First-principles data

CeTi₂O₆ (P-31m, no. 162), (11-20) facet, 7.6 Å thick film by HSE06 => mean distance to the nearest neighbour 1.916 Å, distance between the film's outermost nuclei 6.845 Å, shortest distance between two atoms 1.820 Å
Nb3TiC2Ge2 (P3m1) by SevenNet-l3i5 (machine-learned potential) (remark: without LO-TO splitting) => top optical phonon 543 cm-1
Y₂Rh₂In (Immm, no. 71), (010) facet, 11.6 Å thick film by r²SCAN => work function 3.66 eV
Cd₅S₃SeTe (Imm2, no. 44), (010) facet, 6.4 Å thick film by r2SCAN+D3(BJ)-ATM => ionization energy 5.42 eV
Ba₃MgO (Pm-3m, no. 221), Sn dopant on a Mg site (Sn_Mg), 1 out of 8 by AM05 (remark: doubtful: it includes the strain energy of another functional's geometry) => substitution energy -1.83 eV
SnSiGe2 (P3m1), neutral Ge vacancy (next to 3 Ge and 1 Sn), 32-atom cell by LDA => density of states within about 0.4 eV of the Fermi level 0.214 states/eV per atom
Pt₂Ag₃ (R-3m, no. 166), (10-11) facet, 7.2 Å thick film by PBEsol => theoretical band gap 0.00 eV
Mg₂CdHgSe₄ (Cm, no. 8) by OFR2 => mean electron mass 0.13 m_e
Mg₃Ir₂Cu (Cmmm, no. 65) by LDA => density of states within about 0.2 eV of the Fermi level 0.231 states/eV per atom
zinc-blende MgSe (F-43m) by HSE06 => theoretical widest gap near the Fermi level 3.651 eV, theoretical gap between filled and empty levels 3.651 eV; vs experiment: band gap = 4.05 eV (zinc blende, 300 K)
LaPdAuSn2 (P4/nmm), (100) surface, 9.2 Å film by HSE06 (remark: doubtful: it includes the strain energy of another functional's geometry) => surface energy 0.99 J/m2
Sc₄HfTiO₁₀ (Cm, no. 8) by HSE06 => lattice constant a 10.25 Å, lattice constant b 3.892 Å, lattice constant c 10.34 Å